At the RPBE on rescaled r2SCAN geometries level, a single N atom inserted into amorphous Al60Ti40 (in one cell, at the most stable site, with nearby atoms Al 1.99, Ti 2.03, Ti 2.03, Al 2.05, Ti 2.21, Ti 2.26 Å away, without zero-point energy) (remark: not checked against measurements; a learned potential made the glass) shows a lowest site solution energy per atom referenced to gaseous N2 of -2.25 eV. At the RPBE on rescaled r2SCAN geometries level, a single O atom inserted into amorphous TiN (energetically most favourable site in one cell, with titanium neighbours 1.94, 1.94 and 2.01 Å away, ZPVE omitted) (remark: not checked against measurements; the glass itself settled at a site, which makes this unsure; a most stable site has a host atom moved to another place, and a lower one may have been missed; a learned potential made the glass) shows a solution energy E_s per dissolved atom at the energetically preferred site, from O2 gas (spin S = 1) of -4.47 eV. According to RPBE on rescaled r2SCAN geometries, a single C atom inserted into amorphous Ta4N5 (single periodic cell, energetically preferred site, surrounded by Ta at 2.11, 2.18, 2.22, 2.24, 2.26 Å, static energies without ZPE) (remark: not checked against measurements; a cell of the glass isn't fully settled; a most stable site has a host atom moved to another place, and a lower one may have been missed; a learned potential made the glass) has a solution energy per solute atom at the energetically preferred site, with respect to diamond of -0.48 eV. According to r²SCAN, a single N atom inserted into amorphous TaC (single periodic cell, energetically preferred site, surrounded by Ta at 2.09, 2.10, 2.21, 2.23, 2.45 Å, static energies without ZPE) (remark: not checked against measurements; the glass itself settled at a site, which makes this unsure; a cell of the glass isn't fully settled; a most stable site has a host atom moved to another place, and a lower one may have been missed; a learned potential made the glass) has a lowest site solution energy per atom referenced to gaseous N2 of -2.43 eV.